Calculations on a Zn atom (bonded to 4 O at 1.86 to 2.13 Å) in low-density a-InGaZnO4 (ρ = 5.53 g/cm³) (defect-free, quenched sample 5) with r2SCAN with semicore states (remark: such values missed their lab check; a learned potential made the glass; the sign means little, as η is near 1) yield a quadrupole coupling C_Q of ⁶⁷Zn of 28.2 MHz.